hybrid DFT (HSE06) run on LaNiC₂ (lanthanum nickel carbide) [Amm2] (remark: doubtful: it includes the strain energy of another functional's geometry) finished: E_f = -0.34 eV/atom
DFT (PBEsol) run on NbAuAl [P6₃/mmc] finished: compression modulus = 172 GPa
DFT (PBEsol) run on Ca2Pd3Si [R-3m], +1% biaxial strain in the (11-20) plane finished: volume per atom = 18.0 Å3/atom
DFT (r2SCAN) run on CsCaAt₃ [P6₃/mmc] finished: me* = 0.28 m₀
DFT (PBEsol) run on ordered Mg₀.₅Hg₀.₅BeTe₂ [P4̄2m] (remark: doubtful) finished: mean high-frequency relative permittivity = 8.928, long-wavelength refractive index n∞ averaged over polarisation directions = 2.988
PBEsol+DMFT run on ZrPdLi [Fmm2] finished: calculated band gap Eg = 0.00 eV
DFT (PBEsol) run on Ag₃SnF₇ [Cm], at p = 8 GPa finished: volume per atom = 12.5 Å3/atom
PBEsol on HSE06 bands+SOC run on NaHSe [R3m] finished: direction-averaged μe at room temperature = 65.46 cm² V⁻¹ s⁻¹, ab-plane electron mobility μe at room temperature = 65.48 cm² V⁻¹ s⁻¹, electron mobility μe in the c direction at room temperature = 65.43 cm² V⁻¹ s⁻¹